Calculated properties

WC-type NbN in P-6m2, (11-20) surface, 7.3 Å film by PET-OMat-S (machine-learned potential) -> specific surface energy 2.75 J m⁻²
SnCu2S3(010) surface in Cc, No. 9, 5.7 Å thick film by SCAN (remark: doubtful: it includes the strain energy of another functional's geometry) -> specific surface energy 0.50 J m⁻²
TiSi(010) surface in Cmmm, No. 65, 6.2 Å thick film by GGA-PBE (remark: doubtful: it includes the strain energy of another functional's geometry) -> specific surface energy 1.07 J m⁻²
ordered Mg0.2Zn0.8O(100) surface in I-4, No. 82, 10.8 Å thick film by rigid-ion Morse (force field) -> specific surface energy 1.99 J m⁻²
BeGeAs2(11-20) surface in R3m, No. 160, 5.7 Å thick film by PET-MAD-S 1.6 (machine-learned potential) -> specific surface energy 0.88 J m⁻²
B2 CoFe(110) surface in Pm-3m, No. 221, 12.1 Å thick film by EAM (force field) -> specific surface energy 1.75 J m⁻²
ThCr2Si2-type SrCo2P2 in I4/mmm, (101) surface, 10.6 Å film by DFT-LDA (remark: doubtful: it includes the strain energy of another functional's geometry) -> specific surface energy 1.41 J m⁻²
beta-Ge3N4 in P63/m, (0001) surface, 4.6 Å film by PET-OMat-S (machine-learned potential) -> specific surface energy 2.00 J m⁻²
NiCoSi2As2(11-20) surface in R3m, No. 160, 8.2 Å thick film by PET-OMat-S (machine-learned potential) -> specific surface energy 0.76 J m⁻²
ordered CsCl0.5Br0.5(10-10) surface in R-3m, No. 166, 5.9 Å thick film by PET-OMAD-S (machine-learned potential) -> specific surface energy 0.15 J m⁻²
Sn2Si3C2Ge3(010) surface in Cm, No. 8, 3.8 Å thick film by DFT-LDA (remark: doubtful: it includes the strain energy of another functional's geometry) -> specific surface energy 0.88 J m⁻²
delta′-Ti2N in I41/amd, (001) surface, 6.7 Å film by GGA-PBE -> specific surface energy 1.89 J m⁻²
Cd2AsBr in P3m1, (11-20) surface, 4.2 Å film by MACE-MPA-0 (machine-learned potential) -> specific surface energy 0.21 J m⁻²
Mg3Tm in Pm-3m, (111) surface, 5.4 Å film by MACE-MPA-0 (machine-learned potential) -> specific surface energy 0.74 J m⁻²
rhombohedral Sb in R-3m, (11-20) surface, 13.1 Å film by GGA-PBE -> specific surface energy 0.40 J m⁻²
CdPbTe2(11-20) surface in R-3m, No. 166, 4.5 Å thick film by PET-MAD-S 1.6 (machine-learned potential) -> specific surface energy 0.15 J m⁻²
NbZrC2(11-20) surface in R-3m, No. 166, 8.1 Å thick film by SevenNet-l3i5 (machine-learned potential) -> specific surface energy 2.67 J m⁻²
alpha-GeTe(11-20) surface in R3m, No. 160, 16.9 Å thick film by GGA-PBEsol (remark: doubtful: it includes the strain energy of another functional's geometry) -> specific surface energy 0.40 J m⁻²
ordered In0.6Al0.4As(11-20) surface in R3m, No. 160, 6.3 Å thick film by DFT-LDA (remark: doubtful: it includes the strain energy of another functional's geometry) -> specific surface energy 0.74 J m⁻²
Pb2Mo(0001) surface in P6_222, No. 180, 12.6 Å thick film by PW91 (remark: doubtful: it includes the strain energy of another functional's geometry) -> specific surface energy 0.50 J m⁻²
Sn4Pd(110) surface in Ccce, No. 68, 11.2 Å thick film by GGA-PBEsol -> specific surface energy 0.70 J m⁻²
monoclinic HfO2(010) surface, 7.7 Å thick film by PET-OMat-S (machine-learned potential) -> specific surface energy 2.45 J m⁻²
Ag2S in Cmcm, (010) surface, 14.8 Å film by PBE+D3(BJ) (remark: doubtful: it includes the strain energy of another functional's geometry) -> specific surface energy 0.42 J m⁻²
CoNiSi2 in Pmc21, (010) surface, 17.3 Å film by DFT-LDA (remark: doubtful: it includes the strain energy of another functional's geometry) -> specific surface energy 3.64 J m⁻²
Zn2STe in R3m, (11-20) surface, 8.1 Å film by DFT-LDA (remark: doubtful: it includes the strain energy of another functional's geometry) -> specific surface energy 0.41 J m⁻²
Ru2YP2(100) surface in I4/mmm, No. 139, 8.0 Å thick film by r2SCAN+SOC (remark: doubtful: it includes the strain energy of another functional's geometry) -> specific surface energy 2.01 J m⁻²
Sn2GaY2As(010) surface in Amm2, No. 38, 6.6 Å thick film by GGA-PBEsol (remark: doubtful: it includes the strain energy of another functional's geometry) -> specific surface energy 0.96 J m⁻²
cotunnite-type CaH2 in Pnma, (010) surface, 7.1 Å film by SCAN (remark: doubtful: it includes the strain energy of another functional's geometry) -> specific surface energy 0.73 J m⁻²
polar orthorhombic ZrO2(100) surface, 5.3 Å thick film by r²SCAN (remark: doubtful: the cells may differ in a second way, such as a distortion that only some of them made, so their differences needn't come from the stated change) -> specific surface energy 1.33 J m⁻²; vs measured: ZrO2 (amorphous): mean surface energy = 0.7 J/m² (surface enthalpy, derived from experimental data)
Co2Mn(0001) surface in P-3m1, No. 164, 11.8 Å thick film by MEAM (force field) -> specific surface energy 1.79 J m⁻²
Pd2CoFe(110) surface in Pmmm, No. 47, 4.4 Å thick film by MACE-MPA-0 (machine-learned potential) -> specific surface energy 1.54 J m⁻²
Ba3Ge2(100) surface in P4_32_12, No. 96, 12.5 Å thick film by r²SCAN (remark: doubtful: it includes the strain energy of another functional's geometry) -> specific surface energy 0.61 J m⁻²